Computed values

Crystal; Space group; Method; net magnetization [Bohr magnetons per atom]
Y2MnO4(AsO4); I-4m2; r2SCAN+U; 0.00